At the LAK on r2SCAN geometries level, an O atom (bonded to 3 In and 1 Ga; 3.86 Å from the defect) at interstitial H (charge +1; as a hydroxyl; nearest metals Ga at 2.5 Å, In at 2.7 Å, In at 2.8 Å, Ga at 3.1 Å and In at 3.1 Å) in InGaZnO4 in the amorphous state (remark: such values missed their lab check; a learned potential made the glass) shows a quadrupole coupling C_Q of ¹⁷O of 1.78 MHz.